Simulation summary

Tl₅PbSi₃ in P3̄m1, No. 164
functional: r2SCAN meta-GGA
ΔEf: 0.0 eV per atom

wurtzite BeSe in P63mc
functional: r2SCAN meta-GGA
net magnetic moment μ: 0.0 Bohr magnetons per atom

LiMoO2 in I41/amd, (105) surface
functional: r2SCAN+U
E_surf: 1.5 J m-2

SiB₂CS₂ in P3m1, No. 156
functional: HSE06 hybrid DFT
calculated Eg (direct): 3.92 eV

MnGa in P2₁, No. 4
functional: r2SCAN meta-GGA
bulk modulus: 77 GPa

YMn₂ScO₆ in P31m, No. 157
functional: r2SCAN meta-GGA
energy lowering from the trial's own spin structure to the most stable one found, whether collinear or non-collinear: 8.2 meV per magnetic atom
noncollinear stabilization energy with the crystal structure held fixed: 8.4 meV per magnetic atom
relative spin angle θ for the closest neighbors that are not collinear: 120 °
energy gain of noncollinear order over the lowest collinear state: 8.2 meV per magnetic atom
energy gain of noncoplanar order over the lowest coplanar or collinear state: 0.0 meV per magnetic atom
energy of the FM state above the lowest magnetic order (collinear or noncollinear): 76 meV per magnetic atom

Co3Sb4 in C2/m
functional: r2SCAN+rVV10
remark: the magnetic order is undecided
largest local moment: 0.14 μB
magnetization: 0.02 T
magnitude of the spin polarisation of the Fermi-level density of states: 5 %
energy of the lowest non-ferromagnetic order relative to the ferromagnetic state: 0.0 meV per magnetic atom

zinc telluride in Im3̄, No. 204
functional: HSE06 hybrid DFT
calculated bandgap energy: 2.1 eV
experiment: ZnTe (F-43m): band gap = 2.26 eV (bulk)

BaSrIn₂Se₅ in P2₁/c, No. 14
functional: r2SCAN meta-GGA
crystal density: 5.06 g/cm³
energy relative to competing phases: 38 meV/atom
E_coh: 3.84 eV per atom

SrFe8In4V2O24 in P-3m1
functional: r2SCAN+U
ΔEf: -2.0 eV per atom

Mg₃IrO₆ in R3̄, No. 148
functional: r2SCAN meta-GGA
largest local moment: 1.18 μB
magnetization: 0.00 T
energy of the lowest non-ferromagnetic order relative to the ferromagnetic state: -59.9 meV per magnetic atom

Cr₃Pd in Pm3̄n, No. 223
functional: r2SCAN meta-GGA
net magnetic moment μ: 0.0 Bohr magnetons per atom

TiV₂O₆ in Pmn2₁, No. 31
functional: r2SCAN+U
V/N: 10 Å³/atom

BaSnNbN₃ in P2₁2₁2₁, No. 19
functional: r2SCAN meta-GGA
V/N: 19 Å³/atom

Mn4SiB in P3m1
functional: r2SCAN meta-GGA
bulk modulus: 115 GPa

TcBO₄ in I4₁/amd, No. 141
functional: r2SCAN meta-GGA
bulk modulus: 242 GPa